Calculated properties

amorphous InGaO_x (In/Ga = 1/2), O atom (neighbours Ga at 1.84 Å (which has 4 O), In at 2.02 Å (4 O), In at 2.25 Å (4 O); 3.62 Å from the defect) at an O vacancy holding one H (charge -1; as H on metal; the missing O was bonded to 1 In and 2 Ga; nearest metals Ga at 1.6 Å, In at 1.7 Å, Ga at 2.1 Å, Ga at 3.2 Å and Ga at 3.8 Å); LAK on r2SCAN geometries (remark: such values missed their lab check; a learned potential made the glass; metals trap two of the electrons, and in HSE06 such forms are almost never as stable as charge +1); NQCC C_Q for ¹⁷O: 5.56 MHz; electric field gradient asymmetry parameter: 0.58
GaN, Ag_Ga defect, charge 0, spin 1, about Cs symmetry, nucleus: Ga with 4 N at 1.94 to 1.95 Å, 1.94 Å from the atom with the most spin, mean of 2 alike, the higher in axial coupling's size of 2 such; r2SCAN on HSE06 geometries (remark: the isotropic part lacks core polarization; in a test radical the isotropic part was over 25% off the all-electron value); isotropic hf interaction constant a of ⁶⁹Ga: -30.4 MHz; b(⁶⁹Ga) (axial hf term, A∥ = a + 2b): 0.92 MHz
rhombohedral LaAlO3, Ag diffusing interstitially, path: the lowest for long-range travel, charge +1; HSE06 (remark: rough, as the host's stress is far from linear; a rival form or path lies close; not checked against measurements); volume of migration, defined as +∂Em/∂p: 5.3 Å3; ∂Em/∂ε_biax in the (001) plane, tensile strain positive: -40 meV/%; minimum strain derivative of the migration barrier over orientations, uniaxial stress along [100] (tensile strain positive): -140 meV/%; maximum strain derivative of the migration barrier over orientations, uniaxial stress along [100] (tensile strain positive): 81 meV/%
interstitial O in amorphous In-Ga-O with an In/Ga atomic ratio of 1/1, site hosting a peroxo group at defect charge 0, one O having Ga and In neighbors at 1.94 and 2.27 Å respectively, its partner two Ga at 1.89 and 2.07 Å; r2SCAN (remark: a learned potential made the glass; not checked against measurements, and a related check on crystals missed; a single hole may be bound too weakly; one site in one model); E_CBM - E(0/-): 0.18 eV; E_CBM - E(-/2-): 0.80 eV; E(0/-) - E_VBM: 1.42 eV; E(-/2-) - E_VBM: 0.80 eV
RuAl(110) surface carrying 4.0 F atoms per nm² on its terrace, etch step *RuF + *F → RuF2(g) (the Ru is an adatom, and takes F from the terrace), surface unit cell of 1.00 nm²; r2SCAN+rVV10 (remark: not checked against measurements; its electronic state is in doubt; r2SCAN+rVV10's magnetism here may be an artefact; the open-shell product is less sure); desorption energy of the volatile product: 3.47 eV
Fe in Im-3m, brittle cleavage along a (100) sheet of Sn solutes occupying Fe lattice sites, 3.22 Sn atoms/nm² (1 per 4 primitive surface cells), charge-neutral supercell, cleaved between atomic layers 1.39 Å apart; r2SCAN on rescaled PBEsol geometries (remark: not checked against measurements); change in rigid work of separation per Sn atom relative to the pure crystal: -1.30 eV; maximum traction under rigid separation (estimated at the PBEsol peak-traction opening): 26.3 GPa; peak traction change Δσ_max/σ_max,0 relative to the pure crystal (estimated at the PBEsol peak opening): -18.6 %
amorphous InZnO_x (In/Zn = 1/2), O atom (neighbours Zn at 1.93 Å (which has 4 O), Zn at 2.00 Å (3 O), In at 2.15 Å (5 O), Zn at 2.45 Å (6 O); 2.92 Å from the defect) at interstitial H (charge -1; as H on metal; nearest metals Zn at 1.6 Å, Zn at 1.8 Å, Zn at 2.5 Å, In at 2.9 Å and Zn at 3.3 Å); HSE06 ΔSCF on r2SCAN geometries (remark: not checked against measurements; a learned potential made the glass; usually not the lowest form at this charge; without the cell's charged background, about 0.2 eV higher per unit of positive charge); O 1s core-level shift (CLS) from the mean O binding energy in the pristine film: -0.29 eV
amorphous GaZnO_x (Ga/Zn = 1/1), O atom (bonded to 2 Ga and 2 Zn; to 1 Ga and 3 Zn without the defect; 3.33 Å from the defect) at interstitial H (charge +1; as a hydroxyl; nearest metals Zn at 2.5 Å, Ga at 2.5 Å, Ga at 2.5 Å, Ga at 2.6 Å and Zn at 2.8 Å); HSE06 on r2SCAN geometries (remark: such values missed their lab check; a learned potential made the glass; includes a lasting rearrangement of the glass); NQCC C_Q for ¹⁷O: 3.05 MHz
RhCl(PF3)2* fragmentation step giving RhCl(PF3)* + PF3* on an Rh(100) slab; harmonic transition-state theory on rev-vdW-DF2 (remark: this method missed its lab check on barriers; a bond is so stretched that an adsorbate may be little more than its pieces; it probably has a faster way to split); log10 of the rate constant of the forward reaction in s⁻¹ at 200 °C: 11.5; log10 of the rate constant of the forward reaction in s⁻¹ at 300 °C: 11.6; log10 of the rate constant of the forward reaction in s⁻¹ at 400 °C: 11.6
gas-phase silyl group transfer between CoCl2 and SiH2Cl2 producing Co(SiHCl2)Cl and HCl; transition-state theory with Eckart tunneling on r2SCAN-D4//ωB97X-D3(BJ) (remark: not checked against measurements); log₁₀ of the rate coefficient in cm³ molecule⁻¹ s⁻¹ at 100 °C in the high-pressure limit: -32.3; log₁₀ of the rate coefficient in cm³ molecule⁻¹ s⁻¹ at 200 °C in the high-pressure limit: -28.1; log₁₀ of the rate coefficient in cm³ molecule⁻¹ s⁻¹ at 300 °C in the high-pressure limit: -25.4; log₁₀ of the rate coefficient in cm³ molecule⁻¹ s⁻¹ at 400 °C in the high-pressure limit: -23.5
IrAl in Pm-3m, vacancy-assisted Ta migration, occupying the Al lattice site, associated with a missing Al atom; r2SCAN (remark: not checked against measurements; the ideal crystal is unstable in this method; may not be converged with the cell's size); solute–vacancy binding enthalpy at 0 K (positive when the pair is bound): 0.43 eV
Ta-segregated Cu(111)/3C-SiC(-1-1-1) coincidence interface, C-terminated, Cu replaced by a solute atom 0.5 Å from the interface, coverage one solute per 0.72 nm², 13 and 9 surface cells matched, relative rotation 13.9°, SiC strained -1.4% and -1.4%; r2SCAN (remark: not checked against measurements; an idealized interface, with no sites tried inside the SiC); segregation energy relative to a substitutional site in bulk Cu (negative = favorable segregation): -1.22 eV